DFT results

According to r²SCAN+rVV10, a substrate-free cubic CeO2 film (Fm-3m fluorite phase, (100) orientation, 6 cation layers) (with 1 × (O added as a peroxide) on each face per 29 Å² cell) (remark: not checked against measurements; rough) has a ΔE(S→T) of 1.8 eV.